Computed values

When B on Si's site next to a vacancy of Si in 3C-SiC [F-43m] (3C polytype, charge -1, spin 1, about Cs symmetry, nucleus: C with 1 B at 1.66 Å and 2 Si at 1.88 Å, 3.58 Å from the atom with the most spin) is calculated with r2SCAN on HSE06 geometries (remark: the ground state is unsure; may be spin-contaminated), the spin-up minus spin-down electron count in the atom's Voronoi cell is -0.484 electrons.
When Hf-site Zn near the a-HfO2/a-In3GaZn2O8 interface (in a-HfO2 at 2.0 Å from interface 1, site with 8 bonds to O, EF set at the a-In3GaZn2O8 valence-band edge, against hcp Zn and hcp Hf phases) is calculated with HISS (remark: one site in one model; includes a wider rearrangement of the stack; a hybrid's energy for a metal is a doubtful reference; not checked against measurements), the E_f (q = 0) is 9.23 eV.
When an O atom (bonded to 2 In, 1 Ga and 1 Zn; 2.61 Å from the defect) at an O vacancy with one H 3.5 Å away (charge -1; as H on metal; the missing O was bonded to 3 In and 1 Ga; the metals nearest to the vacant site are In at 1.6 Å, In at 1.8 Å, In at 2.2 Å, Zn at 3.5 Å and Ga at 3.6 Å) in amorphous InGaZnO4 is calculated with r2SCAN (remark: such values missed their lab check; a learned potential made the glass; metals trap two of the electrons, and in HSE06 such forms are almost never as stable as charge +1), the C_Q(¹⁷O) is -0.99 MHz and the quadrupolar asymmetry parameter ηQ is 0.67.
We ran rev-vdW-DF2 on clean IrO2(110) with adsorbed SiH2Cl2 (non-dissociative adsorption, θ = 0.83 nm⁻²) (remark: the same calculation in r2SCAN+rVV10 missed its lab check; the thin slab distorts; at best metastable, as a reacted form is lower in r2SCAN+rVV10) and found that its adsorption energy, defined as E(adsorbate/surface) − E(surface) − E(free adsorbate) is -1.77 eV.
We ran r2SCAN on an O atom (neighbours In at 2.10 Å (which has 5 O), In at 2.22 Å (6 O), In at 2.28 Å (6 O), In at 2.31 Å (5 O); 2.45 Å from the defect) at an O vacancy holding one H (charge +1; as H on metal; the missing O was bonded to 3 In and 1 Zn; nearest metals In at 1.8 Å, In at 2.0 Å, Zn at 2.2 Å, In at 2.4 Å and In at 3.4 Å) in indium zinc oxide (amorphous, 5 In per 1 Zn) (remark: not checked against measurements; a learned potential made the glass; includes a lasting rearrangement of the glass; without the cell's charged background, about 0.2 eV higher per unit of positive charge; with the core hole its sign may differ) and found that its ΔEB(O 1s, initial state) with respect to the pristine-film O average is 0.17 eV and its initial-state contribution to the O 1s binding energy shift, referenced to the same atom with no defect present is 0.53 eV.
When N on O's site in bixbyite In2O3 [Ia-3] (net spin 1 μB at charge 0 and 0 μB at charge -1) is calculated with DD-r2SCAN + one-dimensional multiphonon theory with HSE06 coupling (remark: depends on where the coupling is taken; such values missed their lab check badly, and real capture can be far faster), the direct multiphonon electron capture cross-section at room temperature, charge state 0 is 1.5e-19 cm².
When a C atom (in C2H3Cl2HfO2; bonded to 2 O and C) of the adsorbed product of the step O-HfCl3* + AcOH → O-HfCl2(OAc)* + HCl (earlier: HfCl4 binds at O-H and loses Cl as HCl) on α-cristobalite SiO2(101) with 4.9 single silanols per nm² (coverage 0.61 per nm²) is calculated with r2SCAN+rVV10 (remark: the product may have lower forms), the shortest C-O bond distance is 1.26 Å, the longest C–O bond length is 1.30 Å, the d_C-C is 1.48 Å and the vertical distance above the highest heavy atom of the adsorbate-free surface is 2.0 Å.
We ran ωB97X-D3(BJ) on the gas-phase ligand-exchange reaction SiH(OCH3)3 + BH3 → SiH2(OCH3)2 + BH2OCH3 and found that its reaction entropy ΔSr (298 K, 1 bar) is 10.7 J/(mol K) and its ZPE contribution to the enthalpy of reaction is 7.7 kJ mol⁻¹.